{"formula": "NiO/NiO/MgO/Ag(100) under 2% compressive strain", "xc": "VASP (PBE+U)", "work function [eV]": 3.59, "ordering energy [meV]": 56.9, "work of separation [J/m²]": 0.318}